Relaxed structures from a DFT study of the ligand transfer F* + SOCl2 → Cl* + SOFCl, which hands Cl to a top Ga atom (originally bonded to 3 F and 2 O) on fluorinated β-Ga2O3(010), with 11.6 F per nm²

They can include metastable forms and reference structures, such as a clean host or a free molecule. Learned potentials proposed many of the starting structures, and made any amorphous part.

A slab (Cl2F32Ga48O57S), relaxed in r2SCAN+rVV10 with the first 48 atoms held:
140
Lattice="11.595 0 0 -2.9132 11.8541 0 0 0 27.5" pbc="T T F"
F 0.421 1.846 6.002
F 6.207 1.847 6.006
F 2.45 10.017 6.001
F 8.243 10.016 6
F 1.438 5.93 6.186
F 7.235 5.929 6.186
F 4.337 5.929 6.371
F 10.134 5.93 6.371
Ga 0.072 5.023 7.224
Ga 5.868 5.022 7.224
Ga 2.802 6.839 7.224
Ga 8.6 6.838 7.224
F 1.545 0.019 7.572
F 7.342 0.02 7.572
Ga 1.18 1.976 7.566
Ga 6.975 1.976 7.567
O 1.456 3.825 7.609
F 4.438 3.794 7.647
O 7.253 3.825 7.608
F 10.237 3.793 7.646
O 1.418 8.035 7.608
O 7.216 8.034 7.609
F -1.565 8.067 7.646
F 4.232 8.066 7.645
Ga 1.692 9.885 7.566
Ga 7.489 9.884 7.566
F 1.327 11.842 7.574
F 7.126 11.844 7.573
O 0.003 5.939 8.832
O 2.871 5.923 8.832
O 5.801 5.938 8.832
O 8.669 5.922 8.832
O 2.711 2.022 8.922
O 8.508 2.022 8.923
Ga 2.882 4.02 8.894
Ga 8.68 4.019 8.893
Ga -0.009 7.841 8.893
Ga 5.79 7.84 8.894
O 0.161 9.838 8.921
O 5.959 9.839 8.92
Ga 4.268 1.071 9.055
Ga 10.066 1.071 9.054
O 0.104 1.823 9.086
O 5.9 1.823 9.087
O 2.77 10.037 9.085
O 8.567 10.038 9.085
Ga -1.396 10.79 9.053
Ga 4.402 10.79 9.053
Ga -0.032 4.845 10.316
Ga 5.764 4.849 10.321
Ga 2.914 7.011 10.322
Ga 8.703 7.015 10.316
O 4.159 3.968 10.374
O 9.957 3.968 10.372
O -1.285 7.892 10.374
O 4.515 7.897 10.374
O 1.537 3.842 10.471
O 7.337 3.848 10.47
O 1.337 8.007 10.466
O 7.135 8.022 10.47
O 4.267 0.057 10.586
O 10.064 0.078 10.611
Ga 1.334 1.853 10.566
Ga 7.141 1.857 10.563
Ga 1.532 9.999 10.558
Ga 7.326 10.019 10.567
O -1.386 11.798 10.585
O 4.404 11.801 10.584
Ga 2.987 4.069 11.891
Ga 8.784 4.077 11.883
O 0.066 5.862 11.859
O 5.857 5.881 11.854
O 2.81 5.981 11.858
O 8.607 5.992 11.856
Ga -0.107 7.775 11.886
Ga 5.692 7.801 11.893
O 2.794 2.082 11.98
O 8.589 2.085 11.996
O 0.086 9.766 11.98
O 5.883 9.794 11.987
Ga 4.365 1.078 12.127
O 0.172 1.95 12.093
O 5.967 1.965 12.08
O 2.706 9.886 12.073
O 8.488 9.927 12.089
Ga -1.484 10.773 12.124
Ga 4.304 10.779 12.124
Ga 10.158 1.071 12.189
O 4.219 4.116 13.378
O 10.014 4.114 13.374
Ga 0.059 4.848 13.388
Ga 5.844 4.88 13.388
Ga 2.819 6.989 13.392
Ga 8.605 7.027 13.375
O -1.338 7.729 13.365
O 4.446 7.745 13.364
O 1.617 3.904 13.53
O 7.397 3.926 13.512
O 1.26 7.934 13.523
O 7.042 7.957 13.513
O 7.253 0.011 13.614
Ga 1.457 1.89 13.56
Ga 7.244 1.912 13.561
Ga 1.431 9.936 13.551
Ga 7.231 9.983 13.591
O -1.417 11.845 13.614
O 1.428 11.838 13.611
O 10.132 0.038 13.732
F -0.061 2.137 14.824
O 2.883 2.096 14.839
F 5.685 2.149 14.813
O 0.022 9.724 14.848
F 2.981 9.704 14.803
O 5.794 9.746 14.842
F 8.798 9.659 14.761
O 8.638 2.144 14.864
Ga 3.127 3.949 14.882
Ga 8.882 3.987 14.851
F 0.094 5.913 14.883
F 2.787 5.92 14.878
F 5.872 5.938 14.885
F 8.547 5.944 14.853
Ga -0.257 7.878 14.879
Ga 5.526 7.904 14.878
Ga 4.271 0.899 15.219
Ga -1.351 10.914 15.219
Ga 4.4 10.938 15.215
Ga 10.032 0.973 15.382
F -2.767 11.746 16.089
F 2.874 11.849 16.073
F 0.055 11.83 16.264
F 5.685 11.832 16.278
F 3.718 4.092 16.519
F 9.581 4.258 16.451
F -0.961 7.729 16.47
F 4.793 7.762 16.457
O 10.308 1.715 17.22
S -0.334 2.784 17.614
Cl 1.262 1.79 18.438
Cl 10.443 3.541 19.305

A slab (Cl2F32Ga48O57S), relaxed in r2SCAN+rVV10 with the first 48 atoms held:
140
Lattice="11.595 0 0 -2.9132 11.8541 0 0 0 27.5" pbc="T T F"
F 0.421 1.846 6.002
F 6.207 1.847 6.006
F 2.45 10.017 6.001
F 8.243 10.016 6
F 1.438 5.93 6.186
F 7.235 5.929 6.186
F 4.337 5.929 6.371
F 10.134 5.93 6.371
Ga 0.072 5.023 7.224
Ga 5.868 5.022 7.224
Ga 2.802 6.839 7.224
Ga 8.6 6.838 7.224
F 1.545 0.019 7.572
F 7.342 0.02 7.572
Ga 1.18 1.976 7.566
Ga 6.975 1.976 7.567
O 1.456 3.825 7.609
F 4.438 3.794 7.647
O 7.253 3.825 7.608
F 10.237 3.793 7.646
O 1.418 8.035 7.608
O 7.216 8.034 7.609
F -1.565 8.067 7.646
F 4.232 8.066 7.645
Ga 1.692 9.885 7.566
Ga 7.489 9.884 7.566
F 1.327 11.842 7.574
F 7.126 11.844 7.573
O 0.003 5.939 8.832
O 2.871 5.923 8.832
O 5.801 5.938 8.832
O 8.669 5.922 8.832
O 2.711 2.022 8.922
O 8.508 2.022 8.923
Ga 2.882 4.02 8.894
Ga 8.68 4.019 8.893
Ga -0.009 7.841 8.893
Ga 5.79 7.84 8.894
O 0.161 9.838 8.921
O 5.959 9.839 8.92
Ga 4.268 1.071 9.055
Ga 10.066 1.071 9.054
O 0.104 1.823 9.086
O 5.9 1.823 9.087
O 2.77 10.037 9.085
O 8.567 10.038 9.085
Ga -1.396 10.79 9.053
Ga 4.402 10.79 9.053
Ga -0.032 4.845 10.315
Ga 5.758 4.858 10.337
Ga 2.906 7.012 10.32
Ga 8.706 7.011 10.321
O 4.154 3.977 10.384
O 9.953 3.97 10.372
O -1.289 7.898 10.374
O 4.516 7.885 10.376
O 1.539 3.849 10.466
O 7.334 3.852 10.471
O 1.333 8.015 10.47
O 7.133 8.01 10.473
O 4.269 0.059 10.588
O 10.06 0.06 10.589
Ga 1.347 1.862 10.558
Ga 7.138 1.858 10.56
Ga 1.533 10.003 10.56
Ga 7.332 10.002 10.563
O -1.389 11.8 10.585
O 4.408 11.799 10.588
Ga 2.99 4.078 11.919
Ga 8.774 4.08 11.884
O 0.053 5.879 11.85
O 5.863 5.861 11.892
O 2.803 5.996 11.862
O 8.61 5.994 11.867
Ga -0.12 7.788 11.89
Ga 5.688 7.775 11.894
O 2.797 2.076 11.975
O 8.588 2.085 11.988
O 0.084 9.777 11.986
O 5.885 9.772 11.987
Ga 4.368 1.084 12.128
Ga 10.164 1.084 12.128
O 0.173 1.96 12.072
O 5.971 1.967 12.078
O 2.707 9.9 12.079
O 8.505 9.9 12.083
Ga -1.487 10.783 12.128
Ga 4.314 10.776 12.128
O 4.186 4.128 13.414
O 10.019 4.104 13.35
Ga 0.065 4.834 13.359
Ga 5.825 4.844 13.44
Ga 2.822 7.001 13.391
Ga 8.615 6.994 13.404
O -1.351 7.761 13.385
O 4.451 7.76 13.368
Ga 1.465 1.925 13.549
O 1.62 3.905 13.479
O 7.409 3.918 13.547
O 1.267 7.961 13.535
O 7.069 7.959 13.542
O 1.461 0.021 13.615
O 7.269 0.012 13.62
Ga 7.252 1.917 13.557
Ga 7.229 9.945 13.562
Ga 1.431 9.956 13.556
O 7.211 11.846 13.621
O 1.422 11.851 13.622
F -0.116 2.136 14.782
O 2.884 2.107 14.841
F 5.718 2.121 14.795
F 0.076 5.943 14.82
F 2.987 9.724 14.812
F 8.791 9.732 14.834
O -0.005 9.766 14.844
O 8.675 2.114 14.861
Ga 8.958 3.955 14.872
F 2.812 5.947 14.886
F 8.621 5.914 14.898
F 5.932 5.98 14.887
Ga -0.235 7.917 14.873
Ga 5.522 7.907 14.888
O 5.803 9.753 14.858
Ga 3.093 3.965 14.991
Ga 4.272 0.929 15.221
Ga 10.062 0.913 15.222
Ga -1.376 10.976 15.224
Ga 4.416 10.954 15.226
F 0.001 0.023 16.091
F 5.799 0.003 16.088
F 2.902 0.011 16.274
F 8.698 0.006 16.27
O 1.438 4.078 16.28
F 4.273 4.058 16.302
F 9.806 4.086 16.412
F -0.714 7.68 16.54
F 4.753 7.779 16.457
S 0.861 4.856 17.386
Cl 2.259 6.248 17.908
Cl 0.988 3.599 19.021

A slab (Cl2F32Ga48O57S), relaxed in r2SCAN+rVV10 with the first 48 atoms held:
140
Lattice="11.595 0 0 -2.9132 11.8541 0 0 0 27.5" pbc="T T F"
F 0.421 1.846 6.002
F 6.207 1.847 6.006
F 2.45 10.017 6.001
F 8.243 10.016 6
F 1.438 5.93 6.186
F 7.235 5.929 6.186
F 4.337 5.929 6.371
F 10.134 5.93 6.371
Ga 0.072 5.023 7.224
Ga 5.868 5.022 7.224
Ga 2.802 6.839 7.224
Ga 8.6 6.838 7.224
F 1.545 0.019 7.572
F 7.342 0.02 7.572
Ga 1.18 1.976 7.566
Ga 6.975 1.976 7.567
O 1.456 3.825 7.609
F 4.438 3.794 7.647
O 7.253 3.825 7.608
F 10.237 3.793 7.646
O 1.418 8.035 7.608
O 7.216 8.034 7.609
F -1.565 8.067 7.646
F 4.232 8.066 7.645
Ga 1.692 9.885 7.566
Ga 7.489 9.884 7.566
F 1.327 11.842 7.574
F 7.126 11.844 7.573
O 0.003 5.939 8.832
O 2.871 5.923 8.832
O 5.801 5.938 8.832
O 8.669 5.922 8.832
O 2.711 2.022 8.922
O 8.508 2.022 8.923
Ga 2.882 4.02 8.894
Ga 8.68 4.019 8.893
Ga -0.009 7.841 8.893
Ga 5.79 7.84 8.894
O 0.161 9.838 8.921
O 5.959 9.839 8.92
Ga 4.268 1.071 9.055
Ga 10.066 1.071 9.054
O 0.104 1.823 9.086
O 5.9 1.823 9.087
O 2.77 10.037 9.085
O 8.567 10.038 9.085
Ga -1.396 10.79 9.053
Ga 4.402 10.79 9.053
Ga -0.035 4.847 10.32
Ga 5.764 4.849 10.32
Ga 2.913 7.011 10.321
Ga 8.704 7.015 10.317
O 4.159 3.968 10.374
O 9.954 3.969 10.376
O -1.284 7.892 10.374
O 4.515 7.898 10.373
O 1.535 3.842 10.472
O 7.337 3.849 10.47
O 1.336 8.006 10.465
O 7.136 8.022 10.47
O 4.267 0.057 10.585
O 10.062 0.076 10.609
Ga 1.335 1.852 10.565
Ga 7.142 1.86 10.562
Ga 1.532 9.999 10.556
Ga 7.327 10.018 10.567
O -1.386 11.796 10.587
O 4.403 11.804 10.582
Ga 2.986 4.067 11.889
Ga 8.782 4.079 11.893
O 0.064 5.862 11.865
O 5.855 5.882 11.853
O 2.808 5.979 11.855
O 8.609 5.995 11.858
Ga -0.107 7.775 11.887
Ga 5.692 7.801 11.892
O 2.792 2.083 11.978
O 8.589 2.084 11.997
O 0.087 9.767 11.98
O 5.884 9.794 11.986
Ga 4.363 1.08 12.124
O 0.173 1.941 12.093
O 5.963 1.973 12.077
O 2.711 9.883 12.068
O 8.487 9.931 12.091
Ga -1.483 10.773 12.128
Ga 4.306 10.782 12.12
Ga 10.157 1.07 12.185
O 4.213 4.124 13.383
O 10.011 4.112 13.381
Ga 0.052 4.851 13.398
Ga 5.844 4.88 13.385
Ga 2.819 6.99 13.386
Ga 8.608 7.025 13.379
O -1.341 7.741 13.366
O 4.447 7.743 13.363
O 1.606 3.898 13.536
O 7.4 3.935 13.51
O 1.261 7.934 13.515
O 7.045 7.956 13.515
Ga 1.437 9.934 13.544
O 7.255 0.017 13.606
Ga 1.452 1.881 13.564
Ga 7.237 1.925 13.556
Ga 7.234 9.978 13.594
O -1.41 11.838 13.624
O 1.439 11.836 13.605
O 10.13 0.037 13.734
F -0.079 2.095 14.815
O 2.897 2.092 14.819
F 5.685 2.16 14.818
F 2.982 9.697 14.799
O 5.792 9.742 14.837
F 8.794 9.69 14.771
O 8.609 2.158 14.869
Ga 3.104 3.951 14.873
Ga 8.901 4 14.882
F 0.1 5.929 14.884
F 2.79 5.925 14.874
F 5.866 5.933 14.887
F 8.545 5.954 14.862
Ga -0.258 7.879 14.879
Ga 5.528 7.899 14.877
O 0.043 9.723 14.854
Ga 4.285 0.9 15.21
Ga -1.317 10.912 15.234
Ga 4.397 10.933 15.201
Ga 9.995 1.004 15.347
F 2.89 11.85 16.065
F -2.652 11.741 16.189
F 0.104 11.838 16.276
F 5.679 11.823 16.263
F 9.642 4.241 16.447
F -0.989 7.759 16.461
F 4.811 7.759 16.464
F 3.591 4.092 16.551
O 10.242 1.694 17.185
Cl 1.224 2.872 17.635
S -0.309 1.675 18.228
Cl 10.47 2.844 19.684
